* SrTi2SnS6 [P4/mmm], at 4 GPa: PBEsol density of states N(E) averaged over approximately EF ± 0.2 eV 0.285 states/eV per atom